Simulation summary

Formula & Symmetry & Case & Functional & Remark & Result \\
\hline
monoclinic HfO$_{2}$ & #14 & (In$_\text{Hf}$–La$_\text{Hf}$) defect complex, charge -1, spin 1/2, about C1 symmetry, nucleus: Hf with 7 O at 2.03 to 2.31 Å, 2.16 Å from the atom with the most spin & PBEsol on HSE06 geometries & this charge is never the stable one & net spin within the atom's Voronoi cell 0.003 electrons \\
4H-SiC & - & Ag$_\text{Si}$, 4H polytype, charge 0, spin 3/2, on the hexagonal site of Si, about C3v symmetry, nucleus: Ag with 4 C at 2.14 to 2.15 Å, part of the defect and with the most spin & hybrid DFT (HSE06) & - & net spin within the atom's Voronoi cell 0.464 electrons; integrated s spin density inside the atomic PAW sphere -0.013 electrons; net p-electron spin within the atom's projector augmented-wave sphere 0.081 electrons; integrated d spin density inside the atomic PAW sphere 0.251 electrons; N$_{f}$↑ − N$_{f}$↓ in the atom's PAW sphere 0.002 electrons \\
Si & - & (Au$_\text{Si}$–Te$_\text{Si}$) defect complex, charge +1, spin 1, about C3v symmetry, nucleus: Si with 4 Si at 2.34 to 2.36 Å, 3.86 Å from the atom with the most spin, mean of 6 alike & PBEsol on HSE06 geometries & the ground state is unsure & net spin within the atom's Voronoi cell 0.043 electrons \\